PBEsol run on Ni3Sr2 in P-3m1 finished: K0 = 40 GPa
HSE06 run on AlCuTiZn in Pmmm (remark: doubtful: it relaxed to a cell whose proportions differ from the given one's by over 8%) finished: K0 = 115 GPa
PBEsol run on Sc2Cd in Cmcm finished: K0 = 66 GPa
HSE06 run on Mg3Pt2Cu in Cmmm finished: K0 = 105 GPa
PET-OMAD-S (machine-learned potential) run on OPScZn in P4/nmm finished: K0 = 90 GPa
r²SCAN run on ordered In0.5Al0.5P in Pmm2 finished: K0 = 79 GPa
MACE-MPA-0 (machine-learned potential) run on SrCdSbH in P3m1 finished: K0 = 38 GPa
PET-OMat-S (machine-learned potential) run on Mg2Mn2SeTe3 in P-4m2 (remark: not the ground state) finished: K0 = 39 GPa
PBEsol run on ordered Sc0.5Al0.5N in Cmmm finished: K0 = 227 GPa
SevenNet-l3i5 (machine-learned potential) run on Al5As2BiSe3 in Pmm2 finished: K0 = 37 GPa
PBEsol run on Na2HgSiS3Se in Cm finished: K0 = 33 GPa
MACE-MPA-0 (machine-learned potential) run on Al3B2P4Sb in R3m finished: K0 = 81 GPa
PET-MAD-S 1.6 (machine-learned potential) run on Na3PSe4 in Pmn2_1 finished: K0 = 22 GPa
PBEsol run on Mo3TiV4 in P4/mmm finished: K0 = 213 GPa
PBEsol run on ordered In0.8Ga0.2P in R3m finished: K0 = 69 GPa
PBEsol run on NaMgAsO4 in I-4 finished: K0 = 45 GPa
PET-OMAD-S (machine-learned potential) run on LaAuAl6 in P4/mmm finished: K0 = 77 GPa
HSE06 run on Cl5CsMg2 in C2 finished: K0 = 5 GPa
rVV10 run on PtSSe3Ti in Pm finished: K0 = 43 GPa
PBEsol run on AsBiGa2 in I-42d finished: K0 = 53 GPa
r²SCAN run on LuO7ScSi2 in C2 finished: K0 = 166 GPa
vdW-DF2 run on NbO6ScSr2 in Fm-3m finished: K0 = 144 GPa
PBEsol run on Mo2NiRh in Cmmm finished: K0 = 279 GPa
r²SCAN run on half-Heusler AsCoTi in F-43m finished: K0 = 178 GPa